Simulation summary

tetragonal magnesium tantalum niobium oxide MgTaNbO₆ (P4̄2₁m, No. 113), (100) in-plane biaxial strain of +3% by r2SCAN => directionally averaged hole effective mass (harmonic mean) 2.159 mₑ